Simulation summary

1. amorphous Zr<sub>0.5</sub>Mo<sub>0.18</sub>Ti<sub>0.11</sub>B<sub>0.21</sub>: r2SCAN meta-GGA (remark: a learned potential made the glass) gravimetric density 6.642 g/cm3, average bond length 2.910 Å, formation energy per atom (E<sub>form</sub>) -0.0880 eV atom⁻¹
2. amorphous Fe58B20Co14Ni8: r2SCAN meta-GGA (remark: a learned potential made the glass) gravimetric density 7.608 g/cm3, mean coordination 12.2, average bond length 2.458 Å, formation energy per atom (E<sub>form</sub>) 0.00705 eV atom⁻¹
3. amorphous SiAlCaO<sub>x</sub>N<sub>y</sub> (Si:Al:Ca = 60:25:15, O:N = 67:33): r2SCAN+rVV10 (remark: a learned potential made the glass) gravimetric density 2.839 g/cm3, E 124 GPa, mean cation coordination number 4.43, average bond length 1.878 Å, formation energy per atom (E<sub>form</sub>) -2.42 eV atom⁻¹
4. amorphous SiNH (atomic ratio Si:N:H = 40:50:10, ρ = 2.957 g/cm³): r2SCAN with HSE06's shift (remark: a learned potential made the glass; this method failed a lab check: refractive index) refractive index at 633 nm 2.171
5. amorphous Si–N (45 at.% Si and 55 at.% N, ρ = 2.654 g/cm³): r2SCAN with HSE06's shift (remark: a learned potential made the glass; this method failed a lab check: refractive index) refractive index at 633 nm 2.150
6. amorphous Zn<sub>0.52</sub>Si<sub>0.3</sub>W<sub>0.18</sub>O<sub>1.66</sub>: r2SCAN meta-GGA (remark: a learned potential made the glass) zero-frequency dielectric constant 8.68
7. amorphous Sb–Se (50 at.% Sb and 50 at.% Se): r2SCAN+rVV10 (remark: a learned potential made the glass) gravimetric density 5.417 g/cm3, E 21.7 GPa, mean coordination 2.64, formation energy per atom (E<sub>form</sub>) -0.127 eV atom⁻¹
8. amorphous W<sub>0.63</sub>Co<sub>0.37</sub>: r2SCAN meta-GGA (remark: a learned potential made the glass) gravimetric density 16.18 g/cm3, mean coordination 12.6, average bond length 2.734 Å, formation energy per atom (E<sub>form</sub>) 0.331 eV atom⁻¹
9. amorphous HfLuO<sub>x</sub>N<sub>y</sub> (Hf:Lu = 64:36, O:N = 50:50): r2SCAN with HSE06's shift (remark: a learned potential made the glass) computed optical band gap (Tauc) 3.28 eV, refractive index at 633 nm 2.408
10. amorphous Ti<sub>0.51</sub>Ge<sub>0.49</sub>O<sub>2</sub>: r2SCAN with HSE06's shift (remark: a learned potential made the glass) computed optical band gap (Tauc) 4.41 eV, refractive index at 633 nm 2.018
11. amorphous Ta50La45Hf5 oxide: r2SCAN meta-GGA (remark: a learned potential made the glass) zero-frequency dielectric constant 21.0
12. amorphous Ge<sub>0.24</sub>Sb<sub>0.08</sub>Te<sub>0.18</sub>S<sub>0.5</sub>: r2SCAN with HSE06's shift (remark: a learned potential made the glass) refractive index at 1550 nm 2.608
13. amorphous In<sub>0.69</sub>Zn<sub>0.22</sub>Sn<sub>0.09</sub>O<sub>1.43</sub>: r2SCAN with HSE06's shift (remark: a learned potential made the glass) refractive index at 633 nm 2.133
14. amorphous Ge28Se72: r2SCAN+rVV10 (remark: a learned potential made the glass) gravimetric density 4.188 g/cm3, E 14.6 GPa, mean coordination 2.56, average bond length 2.378 Å, formation energy per atom (E<sub>form</sub>) -0.169 eV atom⁻¹
15. amorphous B<sub>0.7</sub>Li<sub>0.3</sub>O<sub>1.2</sub>: r2SCAN+rVV10 (remark: a learned potential made the glass) average bond length 1.615 Å, formation energy per atom (E<sub>form</sub>) -2.52 eV atom⁻¹
16. amorphous AlSiO<sub>x</sub>N<sub>y</sub> (Al:Si = 70:30, O:N = 75:25): r2SCAN meta-GGA (remark: a learned potential made the glass) zero-frequency dielectric constant 8.17